Crystal; Symmetry; System; Method; Wavenumber of the lowest-lying optical phonon at the Brillouin zone centre (negative if imaginary) [cm-1]
SnCu; P4/nmm; -; PET-OMat-S (machine-learned potential); 35.93
Cd2ZnI6; P-3m1; -; PET-OMAD-S+D3(BJ) (machine-learned potential); 17.76
RhPd2Ni intermetallic; Pmm2; -; PET-OMat-S (machine-learned potential); 98.82
hcp Re; P63/mmc; +1.6% uniaxial strain along [1-100], other dimensions held; EAM (force field); 126.6